Simulation summary

SnGe2O6 [C2/c], -0.5% biaxial strain in the (001) plane
functional: HSE06@PBE
theoretical E<sub>g</sub>: 4.10 eV